| Formula | Symmetry | Functional | Result |
|---|---|---|---|
| RuTi₃S₆ | R-3 | DFT (r2SCAN) | partial DOS of Ti 3d states at EF per eV and Ti atom 1.18; partial DOS of Ru 4d states at EF per eV and Ru atom 0.77; partial DOS of S 3p states at EF per eV and S atom 0.10 |
| Cu₂YBaO₅ | P4/mmm | DFT (r2SCAN) | partial DOS of Ba 5d states at EF per eV and Ba atom 0.002; partial DOS of Y 4d states at EF per eV and Y atom 0.002; partial DOS of Cu 3d states at EF per eV and Cu atom 0.078; partial DOS of O 2p states at EF per eV and O atom 0.036 |